optB88-vdW on rev-vdW-DF2 geometries run on bare Cu(100), ordered monolayer of the thiol C2H6S (R-SH → RS* + ½ H2, R = ethyl), 5.26 molecules per nm², 2 per cell (remark: not checked against measurements; noisy by about 0.05 eV) finished: work function of the uncoated surface = 4.83 eV